First-principles data

r²SCAN predicts that the N–Al complex (N_O–Al_Y) in cubic yttrium(III) oxide (Ia3̄) (charge +4, C1 symmetry, local vibrational mode: the highest of 6) (remark: its lab check passed, but had no case like this) has a Δω_harm (¹⁴N → ¹⁵N at the defect N) of -24.5 cm-1 and a change in harmonic vibrational frequency on ¹⁸O labelling of one ¹⁶O lying 1.33 Å from the N of the defect of -18.3 cm-1.
r²SCAN gives the Y–N complex (Y_Hf–N_O) in ordered Hf₀.₅Zr₀.₅O₂ (Pc) (polar orthorhombic phase, Hf and Zr in alternate (001) planes, charge +2, at a 3-fold site of O, C1 symmetry, local vibrational mode: the only one) (remark: its lab check passed, but had no case like this) a Δω_harm (¹⁴N → ¹⁵N at the defect N) of -20.3 cm-1.